Simulation summary

Σ61 (11 1 0)[001] symmetric tilt grain boundary in bcc Ta
functional: DFT-r2SCAN
maximum interstitial hole radius (hole center to nearest nucleus): 2.45 Å

Σ9 (771)/(5̄5̄7) asymmetric tilt CSL boundary about the [11̄0] axis in fcc Cu
functional: DFT-r2SCAN
remark: a lower structure may exist; may depend on the cell's size
maximum interstitial hole radius (hole center to nearest nucleus): 2.01 Å

asymmetric 19.1° tilt grain boundary about [0001], (2 -3 1 0)/(1 -1 0 0) in hcp Ru
functional: DFT-r2SCAN
distance from the center of the largest interstitial hole to the nearest nucleus: 2.06 Å

Σ11 (113)[1-10] symmetric tilt grain boundary in CsCl-type RuAl
functional: DFT-r2SCAN
maximum interstitial hole radius (hole center to nearest nucleus): 2.13 Å